Crystal, Case, Theory, Remark, Result
amorphous SiO₂ surface with Si-CH₃ species at an areal density of 4.1 nm⁻², "C atom (in C3H6O2; bonded to 3 H and C) of reacted EtCOOH (turned into C4H9O2 (with CH3 from the slab, on Si)), adsorbed at an areal density of 0.69/nm²", PBEsol ΔSCF on r2SCAN+rVV10 geometries, "not checked against measurements; one small patch, and a learned potential made the glass; other products may be lower", core-level C 1s binding-energy shift (relative to C bonded to 3 H and C in gaseous EtCOOH) -1.17 eV
pristine monoclinic HfO₂(1̄11), "C atom (bonded to 3 H and C) of intact adsorbed EtOH, adsorbed at an areal density of 0.76/nm²", HSE06 ΔSCF on r2SCAN+rVV10 geometries, not checked against measurements, core-level C 1s binding-energy shift (relative to C bonded to 3 H and C in gaseous EtOH) -0.25 eV
bare Ru(0001) slab, "C atom (in C4H10NSi; bonded to 2 H, N and C; one of 2 alike) of reacted SiH3(NEt2) (split into C4H10NSi (on Ru) and 3 × H (on Ru)), adsorbed at an areal density of 0.99/nm²", PBEsol ΔSCF on r2SCAN+rVV10 geometries, not checked against measurements; other products may be lower, "core-level C 1s binding-energy shift (relative to C bonded to 2 H, N and C in gaseous SiH3(NEt2), after adding the adsorbate-free surface's work function) -0.91 eV"